Simulation summary

| crystal | system | functional | remark | new germanium–chlorine bond length in the product [Å] | new silicon–hydrogen bond length in the product [Å] |
|---|---|---|---|---|---|
| Si0.5Ge0.5(100)-(2×1) with one Cl per dimer atom | etch step (*Si)2(*SiCl)GeCl + HCl(g) → (*Si)2GeCl2 + *SiHCl (HCl breaking the Ge-Si dimer bond), at a site where one Ge atom starts bonded to Cl at 2.16, Si at 2.40, Si at 2.41, Si at 2.46 Å, 1.22 nm² cell | r2SCAN+rVV10 | one random arrangement of the alloy | 2.17 | 1.49 |